Computed values

ωB97M-V//ωB97X-D3(BJ) run on gaseous YCp2(SiH3), name: bis(cyclopentadienyl)(silyl)yttrium finished: Si 3p share of the orbital emptied by vertical ionization = 62 %, Y 4d share of the orbital emptied by vertical ionization = 10 %, H 1s share of the orbital emptied by vertical ionization = 10 %, Si 3s share of the orbital emptied by vertical ionization = 6 %, Y 5s share of the orbital emptied by vertical ionization = 6 %, root-mean-square radius of the orbital emptied by vertical ionization = 1.7 Å